[r²SCAN] HfNiSi3 (Cmmm, No. 65): product of resistivity and electron mean free path along the least favourable axis = 51.2 ×10⁻¹⁶ Ω m²
[r²SCAN] SmMn4Al8 (I4/mmm, No. 139): product of resistivity and electron mean free path along the least favourable axis = 33.1 ×10⁻¹⁶ Ω m²
[r²SCAN] VCo2Al3 (P4/mmm, No. 123): product of resistivity and electron mean free path along the least favourable axis = 38.0 ×10⁻¹⁶ Ω m²
[r²SCAN] Y3Pd3Cu2 (Cmcm, No. 63): product of resistivity and electron mean free path along the least favourable axis = 33.0 ×10⁻¹⁶ Ω m²
[r²SCAN] Ta6WFe5 (Cmmm, No. 65): product of resistivity and electron mean free path along the least favourable axis = 15.3 ×10⁻¹⁶ Ω m², spin polarization P of the electric current = 24 %
[r²SCAN] LaAuGa2Al (Imm2, No. 44): product of resistivity and electron mean free path along the least favourable axis = 25.3 ×10⁻¹⁶ Ω m²
[r²SCAN] W3FeB3 (Cmcm, No. 63): product of resistivity and electron mean free path along the least favourable axis = 16.3 ×10⁻¹⁶ Ω m², spin polarization P of the electric current = -16 %
[r²SCAN] ReB2-type RuB2 (P63/mmc): product of resistivity and electron mean free path along the least favourable axis = 33.6 ×10⁻¹⁶ Ω m²
[r²SCAN] YZrCu (Cmcm, No. 63): product of resistivity and electron mean free path along the least favourable axis = 17.4 ×10⁻¹⁶ Ω m²
[r²SCAN] Mg8PdAg2 (C2/m): product of resistivity and electron mean free path along the least favourable axis = 15.8 ×10⁻¹⁶ Ω m²
[r²SCAN] La8Pd5Pt (I-4, No. 82): product of resistivity and electron mean free path along the least favourable axis = 34.0 ×10⁻¹⁶ Ω m²
[r²SCAN] Hf4Fe2Ga5 (P2/m, No. 10): product of resistivity and electron mean free path along the least favourable axis = 29.4 ×10⁻¹⁶ Ω m², spin polarization P of the electric current = 29 %